DFT results

r2SCAN+rVV10 gives Ca2Bi2Se5 [P-3m1, trigonal] (T/K = 300) a lattice thermal conductivity (a) of 3.2 W/(m K), a lattice thermal conductivity (b) of 3.2 W/(m K) and a lattice thermal conductivity (c) of 0.81 W/(m K). r2SCAN+rVV10 predicts that InTe (indium monotelluride) [P-6m2, hexagonal] (T/K = 600) has a lattice thermal conductivity (a) of 3.0 W/(m K), a lattice thermal conductivity (b) of 3.0 W/(m K) and a lattice thermal conductivity (c) of 0.54 W/(m K).